Simulation summary

According to RPBE, a single aluminum adatom on the (111) surface of TiN with a full monolayer of fluorine where the next nitrogen layer would be (unreacted with the surface) (remark: the same calculation in r2SCAN+rVV10 missed its lab check; the intact adatom is only metastable; an idealized termination) has a binding energy relative to the free atom (positive = bound) of 1.00 eV.
At the r2SCAN+rVV10 level, a single rhodium atom supported on bare m-ZrO2(-111) (unreacted with the surface) (remark: this method missed its lab check; rests on an intact structure that is metastable against reacting with the surface) shows a binding energy relative to the free atom (positive = bound) of 2.71 eV.